Computed values

| crystal | symmetry | case | theory | remark | highest zone-center phonon frequency [cm⁻¹] | measured |
|---|---|---|---|---|---|---|
| Mg5OSe4 | Immm | - | MACE-MPA-0 (machine-learned potential) | without LO-TO splitting | 370 | - |
| InPd5As | P4/mmm | - | r²SCAN | without LO-TO splitting | 232 | - |
| ZrS3 | P21/m | +3% uniaxial strain along [010] | rVV10 | without LO-TO splitting | 500 | unstrained ZrS3 (P21/m): highest zone-centre phonon 529 cm⁻¹ (298 K, Ag mode, Raman) |
| Al2In2P3As | Pmm2 | - | GGA-PBEsol | without LO-TO splitting | 414 | - |
| Y3MgO | Pm-3m | - | r²SCAN | without LO-TO splitting | 355 | - |
| chalcopyrite CdSnAs2 | I-42d | -1% biaxial strain in the (100) plane | r²SCAN | without LO-TO splitting | 229 | - |
| Ta2KNaS4 | P-3m1 | - | GGA-PBEsol | without LO-TO splitting | 390 | - |
| Ga2AgZr | P4/mmm | - | MACE-MPA-0 (machine-learned potential) | without LO-TO splitting | 180 | - |
| CaPd3B | P4mm | - | r²SCAN | without LO-TO splitting | 524 | - |
| WTaSe3Te | P3m1 | +3% equibiaxial strain in (0001), other strain components zero | r2SCAN+rVV10 | without LO-TO splitting | 280 | - |
| L12 Pd3Cr | - | +6.75% [110]/[001] shear strain | HSEsol | not the ground state; without LO-TO splitting | 250 | - |
| ZrHfS3Se | Pm | - | LDA | without LO-TO splitting | 324 | - |